[PET-OMat-S (machine-learned potential)] monoclinic AlW5 (space group C2/m, No. 12): formation energy from the elements = 0.02 eV atom⁻¹
[HSE06@PBE] Mg2SSe (space group C2/c): calculated band gap Eg = 3.13 eV